DFT results

With r2SCAN, we obtain for rhombohedral Sn2Ge3S2Se3 in R3m (at 2 GPa) (remark: without LO-TO splitting) a highest zone-center phonon frequency of 257 cm-1.